Calculated properties

compound & space group & system & method & calculated E$_{gap}$ [eV] & experiment \\
\hline
phenanthrene (C$_{14}$H$_{10}$) & - & at 1 GPa & r²SCAN+D4 & 2.87 & - \\
orthorhombic MgTiPd$_{4}$ & No. 65 & - & HSE12 & 0.00 & - \\
triclinic C$_{6}$H$_{6}$I$_{2}$N$_{2}$O & No. 2 & - & DD-RSH-CAM & 4.12 & - \\
HfZrTaS$_{6}$ & - & sheet & hybrid DFT (HSE06) & 0.00 & - \\
GeTiS₂Te₂ & P3̄m1, no. 164 & - & DFT (LDA) & 0.00 & - \\
MgAlInHfO6 & R3 & - & hybrid DFT (HSE06) & 5.43 & - \\
trigonal ZnHg$_{2}$SSe$_{2}$ & No. 156 & - & hybrid DFT (HSE06) & 0.00 & - \\
orthorhombic Y$_{3}$AlO$_{6}$ & No. 36 & at 9 GPa & DFT-PBEsol & 4.58 & - \\
monoclinic CaC$_{2}$-III & - & - & HSE06@PBE & 3.50 & - \\
CTe2 & P42/mnm & at 8 GPa & MN12-SX & 0.00 & - \\
In3Ag2Co2Sb3 & P3m1 & -1.2% uniaxial strain along [1-100] & HSEsol+SOC & 0.00 & - \\
TeO2 & Ima2 & - & rev-vdW-DF2 & 2.52 & TeO2 (amorphous): optical gap 3.44 eV \\